First-principles data

| Formula | System | Method | Result |
|---|---|---|---|
| uncharged aqueous species [Ba(OH)2(H2O)6] | distorted square antiprismatic, singlet | B3LYP-D4/C-PCM with no outer waters | O-H bond length of the most positive H 0.970 Å; zero-point energy 425.6 kJ/mol; coordination number of Ba 8 |
| uncharged aqueous species [NbOBr(OH)2(H2O)2] | S = 0 state in a distorted octahedral environment | B3LYP-D4/C-PCM with no outer waters | O-H bond length of the most positive H 0.972 Å; zero-point energy 204.9 kJ/mol; coordination number of Nb 6 |
| uncharged aqueous species [Pt(CH2N5)2(H2O)2] | square planar, singlet, ligand bound by 2 ring N; ligand, in any protonation state: 5-aminotetrazolate | B3LYP-D4/C-PCM with no outer waters | O-H bond length of the most positive H 0.974 Å; zero-point energy 419.6 kJ/mol; coordination number of Pt 4 |
| aqueous species VO(NO3)(H2O)4⁺ | distorted octahedral, doublet, ligand bound by 1 O; ligand, in any protonation state: nitrate | B3LYP-D4/C-PCM with no outer waters | O-H bond length of the most positive H 0.973 Å; zero-point energy 313.3 kJ/mol; coordination number of V 6 |
| uncharged aqueous species [Hf(C6H5O)(OH)3(H2O)2] | distorted octahedral, singlet, ligand bound by 1 phenolic O; ligand, in any protonation state: phenolate | B3LYP-D4/C-PCM with no outer waters | O-H bond length of the most positive H 0.971 Å; zero-point energy 468.8 kJ/mol; coordination number of Hf 6 |
| uncharged aqueous species [Cd(CH2N5)(OH)(H2O)4] | distorted octahedral, singlet, ligand bound by 1 ring N; ligand, in any protonation state: 5-aminotetrazolate | B3LYP-D4/C-PCM with no outer waters | O-H bond length of the most positive H 0.971 Å; zero-point energy 421.0 kJ/mol; coordination number of Cd 6 |
| Ce(C2H4O7P2)(H2O)4⁻ (aq) | roughly pentagonal bipyramidal, doublet, ligand bound by 3 phosphoryl O, protonated at alcohol O; ligand, in any protonation state: 1-hydroxyethane-1,1-diphosphonate | B3LYP-D4/C-PCM with no outer waters | O-H bond length of the most positive H 0.971 Å; zero-point energy 472.1 kJ/mol; coordination number of Ce 7 |
| [Ti(C3H5O3)(OH)(H2O)3]²⁺ dissolved in water | distorted octahedral, singlet, ligand bound by 1 alcohol O and 1 carboxyl O, protonated at carboxyl O; ligand, in any protonation state: L-lactate | B3LYP-D4/C-PCM with no outer waters | O-H bond length of the most positive H 0.973 Å; zero-point energy 452.6 kJ/mol; coordination number of Ti 6 |
| uncharged aqueous species [Ru(C2H3O2)2(H2O)4] | octahedral, singlet, ligand bound by 2 carboxyl O; ligand, in any protonation state: acetate | B3LYP-D4/C-PCM with no outer waters | O-H bond length of the most positive H 0.972 Å; zero-point energy 531.5 kJ/mol; coordination number of Ru 6 |
| uncharged aqueous species [Bi(C2H5O7P2)(H2O)4] | roughly pentagonal bipyramidal, singlet, ligand bound by 1 alcohol O and 2 phosphoryl O, protonated at phosphoryl O ×2; ligand, in any protonation state: 1-hydroxyethane-1,1-diphosphonate | B3LYP-D4/C-PCM with no outer waters | O-H bond length of the most positive H 0.973 Å; zero-point energy 502.6 kJ/mol; coordination number of Bi 7 |
| aqueous [Zr(C6H5O7)(OH)2(H2O)2]⁻ | capped octahedral, singlet, ligand bound by 1 alcohol O and 2 carboxyl O, protonated at carboxyl O; ligand, in any protonation state: citrate | B3LYP-D4/C-PCM with no outer waters | O-H bond length of the most positive H 0.971 Å; zero-point energy 503.3 kJ/mol; coordination number of Zr 7 |
| uncharged aqueous species [Sb(H3SiO4)(OH)2] | trigonal pyramidal, singlet, ligand bound by 1 O, protonated at O ×3; ligand, in any protonation state: silicate | B3LYP-D4/C-PCM with no outer waters | O-H bond length of the most positive H 0.969 Å; zero-point energy 194.8 kJ/mol; coordination number of Sb 3 |